r2SCAN+rVV10 predicts that monoclinic (P21/c) Hf0.5Zr0.5O2 with S on 6.25% of the anion sites (fully relaxed Hf₁₆Zr₁₆O₆₀S₄ supercell, one special quasi-random structure) has an effective coordination number of S of 3.8 and a mean bond length of S of 2.576 Å.